Within a mean-field microkinetic model on r²SCAN+rVV10//rev-vdW-DF2 (worse than guessing on published processes), thermal ALD of Ru on Ru(0001) from Ru(EtCp)(dmpd), then CH3CH(CH3)OH (doses: 10 Pa for 2 s then 100 Pa for 10 s, with 5 s purges, dmpd: 2,4-dimethylpentadienyl) (remark: this model missed its lab check; the model has no sink for the precursor's carbon, so any that stays limits growth; no growth of Ru, with solid C favoured; that may be false, as this functional puts deposition too far uphill) is found to have a net per-cycle Ru growth at 100 °C of 0.00 atoms/nm², a net per-cycle Ru growth at 200 °C of 0.00 atoms/nm², a net per-cycle Ru growth at 300 °C of 0.00 atoms/nm² and a net per-cycle Ru growth at 400 °C of 0.00 atoms/nm².